First-principles data

When Se at the fcc Cu Σ5 (210)[001] symmetric tilt GB (one solute atom per 0.86 nm²) is calculated with RPBE (remark: only its sign in r2SCAN was checked against measurements), the change in Griffith work of interfacial separation per solute atom (Rice-Wang, negative if embrittling), solute at the energetically preferred site on either fracture surface is -1.60 eV.